Task: estimate the DFT-HSE06 result for Al₇Hg₂InSb₈Te₂ (Pm, no. 6).
Answer: calculated bandgap 1.41 eV

Task: estimate the HSEsol result for the (100) surface of TiNb5 (Cmmm) (6.9 Å film).
Answer: calculated bandgap 0.00 eV